We ran evGW0 on KGaSe2 (space group I4/mcm) and found that its theoretical E_gap is 4.0 eV.
We ran r²SCAN on the (1 2 1) orthorhombic PrAlO3 surface and found that its surface energy per unit area is 1.6 J/m^2.
When Bi13O20 (space group I23) is calculated with r²SCAN (remark: with most of the surface rearranged), the weighted surface energy of the Wulff shape is 0.45 J/m^2, the flatness of the minimum-surface-energy crystal shape is 1, the elongation of the crystal's equilibrium form is 1, the sphericity of the Wulff shape is 0.96 and the 5 nm particle formation energy is -1.187 eV atom⁻¹.
We ran r2SCAN+rVV10 on the (1 0 0) PbMnF8 surface (space group C2/m) and found that its ionisation potential from a semi-local functional is 9.95 eV and its depth of the conduction band minimum below the vacuum level in semilocal DFT is 7.63 eV.
We ran r²SCAN on Ba3Sb2Te6 (space group R-3c) and found that its theoretical smallest direct gap is 0.31 eV and its theoretical band gap including spin-orbit coupling is 0.29 eV.
When Y2Ir5B2 (space group R-3m) is calculated with r²SCAN, the theoretical density is 14.31 g/cc, the energy above the lowest-energy combination of other phases is -11 meV per atom, the atomisation energy per atom is 7.06 eV atom⁻¹ and the Fermi-level density of states is 0.34 per eV per atom.
We ran r2SCAN+rVV10 on K3Mo4Tc2Sb3Se3 (space group Amm2) and found that its total magnetic moment per atom is 0.0 μB/atom.
We ran r2SCAN+rVV10 on the (1 0 2) MnIrBi4 surface (space group P2_12_12) and found that its surface energy per unit area is 0.8 J/m^2.
When the (001) surface of K2SeS4 (space group C2) is calculated with r2SCAN+rVV10, the ionisation potential from a semi-local functional is 5.21 eV and the depth of the conduction band minimum below the vacuum level in semilocal DFT is 3.41 eV.
We ran PBEsol on the (100) surface of Pt2GaO6 (space group P42/mnm) and found that its work function Φ is 6.9 eV.
We ran r²SCAN on CoIr14Ga15Al (space group R3m) and found that its theoretical E_gap is 0.0 eV.
We ran LDA on LaPd3S4 (space group Pm-3n) and found that its theoretical density is 6.69 g/cc, its energy above the lowest-energy combination of other phases is -51 meV per atom and its Fermi-level density of states is 0.46 per eV per atom.
We ran r²SCAN on the (111) surface of Ca2HfO4 (space group Pbam) and found that its molecular H2 adsorption energy (DFT, r2SCAN) is -0.15 eV.
When MgZn3O4 (space group P-43m) (ion: Cu, by: interstitial, directions: 1) is calculated with a search for hops corrected in HSE06 (with a learned potential, which alone relaxed some or all structures), the HSE06 diffusion barrier for interstitial copper along the most favourable path is 1.08 eV.
We ran the study of a defect in HSE06 (with r2SCAN's lattice and size correction) on hydrogen at an interstitial site (H(i)) in BaSr7Zn8O16 (space group Pm) and found that its HSE06 donor charge transition level below the conduction band minimum is 0.53 eV, its HSE06 defect acceptor level above the VBM is 3.29 eV, its deepest defect transition level measured from the nearer of the VBM and CBM (HSE06) is 0.53 eV and its E_f(H_i⁺, EF = E_VBM) from HSE06 referenced to H2(g) is -1.48 eV.
When the (0 1 1) MgNiZrTi3O10 surface (space group P2/m) (slab: large) is calculated with the study of adsorption in HSE06 (starting from r2SCAN's structures), the OH adsorption energy (HSE06) is 1.41 eV.